DFT results

With optPBE-vdW, we obtain for triclinic Co5Ag3 [P1, #1] a DOS within ~0.4 eV of EF of 1.118 states/eV per atom, a DOS spin polarization near EF of -72.55 % and a maximum local spin moment of 1.683 Bohr magnetons.
Calculations on the (110) surface plane of monoclinic Sn3Se4 [C2/m, #12] (11.5 Å slab) with r2SCAN+D3(BJ)-ATM (remark: doubtful: the gap is so narrow that the bands may be crossed or inverted) yield a theoretical band gap of 0.04 eV.
Calculations on v(C)[0] (site 2 of 3) in triclinic HfZr5C5 [P-1, #2] (33-atom supercell, elemental reference states) with r2SCAN+SOC (remark: doubtful: it includes the strain energy of another functional's geometry) yield an E_f of 1.51 eV.
Calculations on Cr substituting for Fe in Fe3Te8 [R-3] (1 in 9) with r2SCAN meta-GGA yield an energy of substitution of -1.01 eV.
Calculations on Pb(Bi) in tetragonal Ba2Bi [I4/mmm, #139] (1 of 10 replaced) with HSE06 hybrid DFT (remark: doubtful: the average over energy may be far from the value at the Fermi level itself, and can even change the other way) yield a DOS within ~0.4 eV of EF of 0.375 states/eV per atom.
With r2SCAN meta-GGA, we obtain for As(Ge) (site 1 of 2) in hexagonal Mn3Fe3Ge2 [P-6m2, #187] (1 of 6 replaced) (remark: doubtful) a net spin magnetisation per cell of 55.02 Bohr magnetons.
Calculations on a freestanding sheet of monoclinic GaAlSe3 [C2/m, #12] (2 layers thick) with HSEsol yield a theoretical smallest valence-to-conduction band gap at the same k-point of 2.456 eV.
Calculations on v(S)[0] (site 5 of 10) in trigonal Hf3ZrTaS10 [P3m1, #156] (45 atoms/cell) with TPSS yield a DOS within ~0.4 eV of EF of 0.344 states/eV per atom.
Measurements on Ca3Co2O6 (R-3c) find an ordered moment of 5.3 μB (for Co, CoII site, long-period incommensurate structure, moments along c, neutron diffraction). Calculations on Ca3Co2O6 [R-3c] with AK13 yield a maximum local spin moment of 2.853 Bohr magnetons.
With HSE12s, we obtain for Pd3Au2In2Sn [R3m] a DOS within ~0.4 eV of EF of 0.297 states/eV per atom.
Calculations on Mg6Cd2Zn4Te9S3 [Pm] with r2SCAN meta-GGA (remark: doubtful: it includes the strain energy of another functional's geometry) yield a formation energy referenced to the R3m phases of Mg3CdZn2S6 and Mg3CdZn2Te6 of 68.61 meV atom⁻¹.
With DFT-LDA, we obtain for the (100) surface plane of tetragonal MoAlSb [I4mm, #107] (8.6 Å slab) (remark: doubtful: it includes the strain energy of another functional's geometry) a surface energy σ of 2.19 J/m2.
Calculations on the (100) surface plane of orthorhombic MgSnN2 (14.8 Å slab) with MS2 (remark: doubtful: it includes the strain energy of another functional's geometry) yield a surface energy σ of 1.77 J/m2.
With rMS-RPBEl, we obtain for the (11-20) surface of HfTaB4 [P6/mmm] (6.2 Å film) a WF of 4.51 eV.
With r2SCAN meta-GGA, we obtain for the (100) surface plane of tetragonal SrCd2Ge2 [I4/mmm, #139] (8.9 Å slab) a WF of 3.38 eV.
With r2SCAN meta-GGA, we obtain for triclinic FrGaSSe [P-1, #2] a volume per atom of 34.3 Å³ per atom.